compound & symmetry & functional & remark & adsorption energy of O less that of CO by r2SCAN [eV] \\
\hline
vysotskite (PdS) & P42/m, no. 84 & r²SCAN & +2.52 eV and +2.85 eV on other faces & 2.617 \\